C9H11N3O2S [Cc] | r2SCAN+rVV10 | field gradient Vzz (S) 21.8 ×10²¹ V/m² | field gradient's asymmetry (S) 0.61 | quadrupole coupling size (S) 36.5 MHz | highest NQR line (S) 19.4 MHz
Ca3AgBi3 [C2/m] | r2SCAN+rVV10 | field gradient Vzz (Ag) 7.64 ×10²¹ V/m² | field gradient's asymmetry (Ag) 0.53
Sc2Rh2O7 [Fd-3m] | DFT (r2SCAN) | field gradient Vzz (Sc) -4.30 ×10²¹ V/m² | field gradient's asymmetry (Sc) 0.00 | quadrupole coupling size (Sc) 22.9 MHz | highest NQR line (Sc) 4.91 MHz | field gradient Vzz (Rh) -6.91 ×10²¹ V/m² | field gradient's asymmetry (Rh) 0.00
Am2O2(CO3) [Cmcm] | DFT (r2SCAN) | field gradient Vzz (C) 2.79 ×10²¹ V/m² | field gradient's asymmetry (C) 0.08
Rb2Ag2SnTe4 [Fmm2] | r2SCAN+rVV10 | field gradient Vzz (Rb) 4.18 ×10²¹ V/m² | field gradient's asymmetry (Rb) 0.18 | quadrupole coupling size (Rb) 13.5 MHz | highest NQR line (Rb) 6.79 MHz | field gradient Vzz (Ag) -3.49 ×10²¹ V/m² | field gradient's asymmetry (Ag) 0.19
Ti2AlO [P63/mmc] | DFT (r2SCAN) | field gradient Vzz (Ti) 1.15 ×10²¹ V/m² | field gradient's asymmetry (Ti) 0.00 | quadrupole coupling size (Ti) 6.85 MHz | highest NQR line (Ti) 1.47 MHz | field gradient Vzz (Al) -3.66 ×10²¹ V/m² | field gradient's asymmetry (Al) 0.00
Ca6TaO8 [Fm-3m] | DFT (r2SCAN) | field gradient Vzz (Ca) 2.75 ×10²¹ V/m² | field gradient's asymmetry (Ca) 0.19 | quadrupole coupling size (Ca) 2.72 MHz | highest NQR line (Ca) 0.580 MHz | field gradient Vzz (Ta) 0.00 ×10²¹ V/m²
C6H22B10Ge2 [P2/c] | r2SCAN+rVV10 | field gradient Vzz (Ge) 15.5 ×10²¹ V/m² | field gradient's asymmetry (Ge) 0.26 | quadrupole coupling size (Ge) 73.4 MHz | highest NQR line (Ge) 12.2 MHz
LaBi3S6 [P21/m] | r2SCAN+rVV10 | field gradient Vzz (La) -4.51 ×10²¹ V/m² | field gradient's asymmetry (La) 0.67 | quadrupole coupling size (La) 22.5 MHz | highest NQR line (La) 4.59 MHz
Zr5Al3P [P63/mcm] | DFT (r2SCAN) | field gradient Vzz (Al) 1.54 ×10²¹ V/m² | field gradient's asymmetry (Al) 0.63 | quadrupole coupling size (Al) 5.47 MHz | highest NQR line (Al) 1.54 MHz | field gradient Vzz (P) 1.82 ×10²¹ V/m² | field gradient's asymmetry (P) 0.00
VMnB3 [Cmcm] | DFT (r2SCAN) | field gradient Vzz (V) 1.90 ×10²¹ V/m² | field gradient's asymmetry (V) 0.02 | quadrupole coupling size (V) 2.39 MHz | highest NQR line (V) 0.511 MHz | field gradient Vzz (Mn) -1.08 ×10²¹ V/m² | field gradient's asymmetry (Mn) 0.48
Sr2HfVO6 [C2/m] | r2SCAN+U | field gradient Vzz (Sr) -2.78 ×10²¹ V/m² | field gradient's asymmetry (Sr) 0.67 | quadrupole coupling size (Sr) 20.5 MHz | highest NQR line (Sr) 3.29 MHz | field gradient Vzz (Hf) 8.64 ×10²¹ V/m² | field gradient's asymmetry (Hf) 0.24